First-principles data

With rev-vdW-DF2//r²SCAN+rVV10, we obtain for the reaction O-H* + O-BF2* → (O)2BF* + HF (later ligand exchange; following O-H* + BF3 → O-BF2* + HF; the grafted B is bonded to one O and one OH of the surface) on amorphous SiO₂ with 4.1 × 10¹⁴ OH groups/cm² (in-plane supercell area of 1.45 nm²) (remark: r2SCAN+rVV10 missed its lab check on barriers; one patch of a glass that a learned potential made) an activation energy Ea of 0.96 eV and an Ea,rev (from adsorbed products) of 0.53 eV.
With HSE06-D3(BJ)//r²SCAN+rVV10, we obtain for the reaction SiCl4(g) → SiCl3* + Cl* (dissociative adsorption; the two halves go to neighbouring atoms of two dimers in one row) at whichever two nearby dimer atoms give the lowest path (bare Ge and bare Ge) on bare Ge(001)-2×1 surface (A = 2.56 nm² per surface cell) (remark: r2SCAN+rVV10 missed its lab check on barriers; a lower path may exist) an energy barrier measured from the adsorbed state of 0.41 eV, a ΔE‡ measured from the infinitely separated reactants of -0.21 eV, a backward reaction barrier of 1.54 eV and an overall kinetic barrier (largest cumulative energy climb between any state and a later one) of 0.41 eV.
Calculations on the etch step H2O2(g) → H2O (near the surface, with no covalent bond to it) + O (on the site's own Si and its neighbour H), with the surface's Si-H (the named bond) parted (the first reaction of H2O2 near the Si-H end group's bond of (*Si)(*SiH)2SiH) on Si(110), with one H on each top Si atom (1.25 nm² cell) with r²SCAN+rVV10 (remark: this method missed its lab check on barriers; another bond may react more easily) yield an activation energy Ea with respect to the adsorbed reactant state of 0.79 eV, a transition-state energy minus the sum of the isolated reactant energies of 0.57 eV, a ΔE‡_rev of 5.06 eV and an Ea,overall (largest value of later-state energy minus earlier-state energy) of 0.79 eV.